At the r²SCAN level, monoclinic Sr₂Rh₃Ga₉ (No. 15) shows a ρ_calc of 7.49 g/cm^3, an energy relative to competing phases of 13 meV/atom, a cohesive energy per atom of 3.85 eV/atom and a total density of states (TDOS) at EF of 0.35 per eV per atom.

According to r²SCAN, hexagonal V₄SiC₃ (No. 194) has a ρ_calc of 5.52 g/cm^3, an energy relative to competing phases of 66 meV/atom, a cohesive energy per atom of 6.34 eV/atom and a total density of states (TDOS) at EF of 0.71 per eV per atom.